| formula | case | method | remark | result |
|---|---|---|---|---|
| Al(EtCp)I2 adsorbed on Al/Co-terminated CoAl(110) | - | rev-vdW-DF2 | a bond is so stretched that an adsorbate may be little more than its pieces; some starts fell apart, so it may be short-lived | largest C-C bond length inside the adsorbate 1.53 Å; Al-C bond length of the adsorbed species 2.15 Å; Al-I bond length of the adsorbed species 2.54 Å |
| Ti(CH3CH(CH2)CH3)(N(CH3)2)2Cl adsorbed on Al-terminated γ-TiAl(110) | - | rev-vdW-DF2 | - | largest C-C bond length inside the adsorbate 1.55 Å; length of the longest Ti-N bond within the adsorbed species 2.39 Å; C-N bond length of the adsorbed species 1.48 Å; Ti-Cl bond length of the adsorbed species 2.42 Å |
| Ti(C2H5)CpCl2 adsorbed on Al-terminated Al3Ti(110) | - | rev-vdW-DF2 | a bond is so stretched that an adsorbate may be little more than its pieces | largest C-C bond length inside the adsorbate 1.53 Å; length of the longest Ti-Cl bond within the adsorbed species 2.42 Å |
| Sc(cyclo[C(CH2)CHCHCHCH]) adsorbed on Al/Sc-terminated Al3Sc(111) | - | rev-vdW-DF2 | - | largest C-C bond length inside the adsorbate 1.49 Å |
| BH2N(C(CH3)(NCH(CH3)2))(CH(CH3)2) adsorbed on Co(0001) | - | rev-vdW-DF2 | - | largest C-C bond length inside the adsorbate 1.53 Å |
| AlH2(iPr-amd) adsorbed on Al-terminated θ-CuAl2(001) | iPr-amd: N,N'-diisopropylacetamidinate | rev-vdW-DF2 | - | largest C-C bond length inside the adsorbate 1.53 Å; length of the longest Al-N bond within the adsorbed species 2.01 Å; length of the longest C-N bond within the adsorbed species 1.54 Å; Al-H bond length of the adsorbed species 1.75 Å |
| Hf(N(CH3)2)2Cp adsorbed on Si-terminated HfSi(210) (axes b < c < a) | - | rev-vdW-DF2 | - | largest C-C bond length inside the adsorbate 1.42 Å |
| Mo(CH2CHCH2)Cp(CO)2 adsorbed on Mo(110) precovered with 1.7 CH2CHCH2 per nm² | cell cross-section 1.75 nm^2 | rev-vdW-DF2 | an adsorbed state may be short-lived | largest C-C bond length inside the adsorbate 1.50 Å; Mo-H bond length of the adsorbed species 2.08 Å; length of the longest C-O bond within the adsorbed species 1.33 Å |
| CH3CH(CH3)CH2CH(CH3)CH3 on Ru(10-11) | - | rev-vdW-DF2 | - | largest C-C bond length inside the adsorbate 1.54 Å |
| Ni(cyclo[CCHCHCHCH])(NO) adsorbed on Si-terminated NiSi2(111) | - | rev-vdW-DF2 | - | largest C-C bond length inside the adsorbate 1.45 Å; Ni-N bond length of the adsorbed species 1.91 Å; N-O bond length of the adsorbed species 1.43 Å |
| adsorbed Co(CH2CHCH2)(CO) on Co/Si-terminated CoSi(100) | - | rev-vdW-DF2 | - | largest C-C bond length inside the adsorbate 1.52 Å; C-H bond length of the adsorbed species 1.16 Å; C-O bond length of the adsorbed species 1.18 Å |
| Ti(N(CH3)2)2(NH3)Cp adsorbed on N/Ti-terminated TiN(100) | - | rev-vdW-DF2 | - | largest C-C bond length inside the adsorbate 1.44 Å |
| cyclo[CH(SiCl2)CHCHCHCH]* on Ni-terminated δ-Ni2Si(100) (b < a < c setting) | - | rev-vdW-DF2 | - | largest C-C bond length inside the adsorbate 1.52 Å |
| Al(dmap)I2 adsorbed on Al/Ni-terminated NiAl(110) | dmap: 1-dimethylamino-2-propoxide | rev-vdW-DF2 | a bond is so stretched that an adsorbate may be little more than its pieces; some starts fell apart, so it may be short-lived | largest C-C bond length inside the adsorbate 1.54 Å; Al-O bond length of the adsorbed species 1.83 Å; C-O bond length of the adsorbed species 1.45 Å; length of the longest C-N bond within the adsorbed species 1.49 Å; Al-I bond length of the adsorbed species 2.55 Å |
| Co(CH2CHCH2)(CO)2 adspecies on the Si termination of CoSi2(111) | - | rev-vdW-DF2 | some starts fell apart, so it may be short-lived | largest C-C bond length inside the adsorbate 1.49 Å; length of the longest C-O bond within the adsorbed species 1.27 Å |
| cyclic adsorbate cyclo[CH2CH2CH2CH2CH2CH2CH2CH2] on a Cu(111) slab | - | rev-vdW-DF2 | - | largest C-C bond length inside the adsorbate 1.54 Å |
| aluminum acetylacetonate species Al(acac)(CH3)2 on Rh(111) | acac: acetylacetonate | rev-vdW-DF2 | a bond is so stretched that an adsorbate may be little more than its pieces; some starts fell apart, so it may be short-lived | largest C-C bond length inside the adsorbate 1.51 Å; length of the longest Al-O bond within the adsorbed species 1.86 Å; length of the longest C-O bond within the adsorbed species 1.40 Å |
| cyclic adsorbate cyclo[CH2CH2CH2CH2CH2CH2] on an Ir(211) slab | - | rev-vdW-DF2 | - | largest C-C bond length inside the adsorbate 1.53 Å; C-H bond length of the adsorbed species 1.15 Å |
| Al(N(CH3)2)Cp adsorbed on Al-terminated RuAl(100) | - | rev-vdW-DF2 | - | largest C-C bond length inside the adsorbate 1.46 Å |
| C6H6 adsorbed on Si-terminated Mo3Si(110) | - | rev-vdW-DF2 | - | largest C-C bond length inside the adsorbate 1.40 Å |
| Ta(CH3C(CH2)CH3)(CH3)3Cl adsorbed on a (110)-oriented, aluminum-terminated Al3Ta substrate | - | rev-vdW-DF2 | - | largest C-C bond length inside the adsorbate 1.56 Å; Ta-Cl bond length of the adsorbed species 2.61 Å |
| cyclo[CH2CH2CH2CH2CH2CH2CH2CH2] adsorbed on Si-terminated PtSi(011) (axes b < a < c) | - | rev-vdW-DF2 | - | largest C-C bond length inside the adsorbate 1.54 Å |